| Compound | Space group | Theory | Remark | Energy of mixing from In2GaAlSe6 and Sc2GaAlSe6 in the R3 structure [meV/atom] |
|---|---|---|---|---|
| ScInGaAlSe6 | R3 | MS2 | doubtful: it includes the strain energy of another functional's geometry | -0.368 |